First-principles data

Formula, Case, Functional, Remark, net Mo loading per cycle at T = 300 °C [atoms/nm²], net Mo loading per cycle at T = 400 °C [atoms/nm²]
"thermal ALD of Mo on Mo(110) from MoCp(CO)2(NO), then O2", "doses: 10 Pa for 2 s then 100 Pa for 10 s, with 5 s purges", a mean-field microkinetic model on optB88-vdW//rev-vdW-DF2 (worse than guessing on published processes), "this model missed its lab check; the model has no sink for the precursor's carbon, so any that stays limits growth; saturation is unsure, as dense layers rebuild the surface; self-limited growth, with solid MoO2 favoured", 0.34, 1.9